Calculated properties

compound & system & functional & remark & mean Br-Cu ICOHP (added Br bonded to 3 Cu) [eV] & mean Br-Cu bond order ICOBI (added Br bonded to 3 Cu) \\
\hline
Br-covered Cu(110) at a coverage of 16.7 Br atoms/nm², starting from the clean surface & surface area of 0.72 nm² per cell & r²SCAN+rVV10 & a rebuilt layer, which a real surface needn't reach; from a provisional projection & -1.23 & 0.19 \\